Simulation summary

Crystal, Space group, Case, Method, Remark, Result
ScTiIrNi (110) surface, F-43m, 8.8 Å film, r2SCAN+rVV10, -, DOS near EF (about ±0.2 eV) 0.729 states/eV per atom
Nb2VC2, C2/m, -, optB88-vdW, -, DOS near EF (about ±0.2 eV) 0.456 states/eV per atom
Ru2PtAl3, Cmmm, "(100) surface, 8.4 Å film", r2SCAN+D3(BJ), -, DOS near EF (about ±0.2 eV) 0.517 states/eV per atom
Mg2Ni3P (10-10) surface, P63/mmc, 8.5 Å film, BEEF-vdW, -, DOS near EF (about ±0.2 eV) 0.603 states/eV per atom
RhCu2 (0001) surface, P-3m1, 18.8 Å film, PBEsol, -, DOS near EF (about ±0.2 eV) 0.869 states/eV per atom
Ti2NbIn (110) surface, P4/mmm, 7.1 Å film, PBEsol, -, DOS near EF (about ±0.2 eV) 1.244 states/eV per atom
Pd7Ag2, P-31m, "(11-20) surface, 9.6 Å film", HSE06, doubtful, DOS near EF (about ±0.2 eV) 0.705 states/eV per atom
FePd2Ni5 (100) surface, I4/mmm, 3.6 Å film, HSE12s, -, DOS near EF (about ±0.2 eV) 0.243 states/eV per atom; degree of spin polarisation around EF -14.88 %; largest local magnetic moment (spin contribution) 3.449 Bohr magnetons